DFT results

formula, space group, theory, result
Sc2GaAlTe6, #31, G₀W₀@r2SCAN (with r2SCAN's spin-orbit coupling added), "calculated min. direct gap (G0W0, incl. SOC) 1.65 eV; smallest vertical gap minus band gap by single-shot GW including spin-orbit effects 0.00 eV"
MgAl28O42, R3, G₀W₀@r2SCAN, "calculated min. direct gap (G0W0, incl. SOC) 4.30 eV; smallest vertical gap minus band gap by single-shot GW including spin-orbit effects 0.00 eV"
InBO3, R3, G₀W₀@r2SCAN (with r2SCAN's spin-orbit coupling added), "calculated min. direct gap (G0W0, incl. SOC) 5.14 eV; smallest vertical gap minus band gap by single-shot GW including spin-orbit effects 0.34 eV"
LuMgAlSiO6, #7, G₀W₀@r2SCAN (with r2SCAN's spin-orbit coupling added), "calculated min. direct gap (G0W0, incl. SOC) 8.98 eV; smallest vertical gap minus band gap by single-shot GW including spin-orbit effects 0.09 eV"
InGeO3, #162, G₀W₀@r2SCAN (with r2SCAN's spin-orbit coupling added), "calculated min. direct gap (G0W0, incl. SOC) 3.75 eV; smallest vertical gap minus band gap by single-shot GW including spin-orbit effects 0.25 eV"
K3Bi3SnS8, #166, G₀W₀@r2SCAN (with r2SCAN's spin-orbit coupling added), "calculated min. direct gap (G0W0, incl. SOC) 2.69 eV; smallest vertical gap minus band gap by single-shot GW including spin-orbit effects 0.54 eV"
HgZn2BeTe4, #111, G₀W₀@r2SCAN (with r2SCAN's spin-orbit coupling added), "calculated min. direct gap (G0W0, incl. SOC) 1.72 eV; smallest vertical gap minus band gap by single-shot GW including spin-orbit effects 0.00 eV"
BeGaAsTe, #160, G₀W₀@r2SCAN (with r2SCAN's spin-orbit coupling added), "calculated min. direct gap (G0W0, incl. SOC) 1.80 eV; smallest vertical gap minus band gap by single-shot GW including spin-orbit effects 0.00 eV"
Ga2Ge2AsTe, #164, G₀W₀@r2SCAN (with r2SCAN's spin-orbit coupling added), "calculated min. direct gap (G0W0, incl. SOC) 0.73 eV; smallest vertical gap minus band gap by single-shot GW including spin-orbit effects 0.02 eV"
Li6InN3, P-1, G₀W₀@r2SCAN (with r2SCAN's spin-orbit coupling added), "calculated min. direct gap (G0W0, incl. SOC) 2.84 eV; smallest vertical gap minus band gap by single-shot GW including spin-orbit effects 0.00 eV"
K2CdO2, #15, G₀W₀@r2SCAN (with r2SCAN's spin-orbit coupling added), "calculated min. direct gap (G0W0, incl. SOC) 3.23 eV; smallest vertical gap minus band gap by single-shot GW including spin-orbit effects 0.03 eV"
LiHg2InS4, #31, G₀W₀@r2SCAN (with r2SCAN's spin-orbit coupling added), "calculated min. direct gap (G0W0, incl. SOC) 2.06 eV; smallest vertical gap minus band gap by single-shot GW including spin-orbit effects 0.00 eV"
cinnabar (HgS), #152, G₀W₀@r2SCAN (with r2SCAN's spin-orbit coupling added), "calculated min. direct gap (G0W0, incl. SOC) 2.40 eV; smallest vertical gap minus band gap by single-shot GW including spin-orbit effects 0.05 eV"
CsRb3InHf2ZrSbO12, #156, G₀W₀@r2SCAN (with r2SCAN's spin-orbit coupling added), "calculated min. direct gap (G0W0, incl. SOC) 5.29 eV"
zinc-blende GeSi, F-43m, G₀W₀@r2SCAN (with r2SCAN's spin-orbit coupling added), "calculated min. direct gap (G0W0, incl. SOC) 2.56 eV; smallest vertical gap minus band gap by single-shot GW including spin-orbit effects 1.36 eV"
Sr3MgCdSb2Te2, #10, G₀W₀@r2SCAN (with r2SCAN's spin-orbit coupling added), "calculated min. direct gap (G0W0, incl. SOC) 1.75 eV; smallest vertical gap minus band gap by single-shot GW including spin-orbit effects 0.17 eV"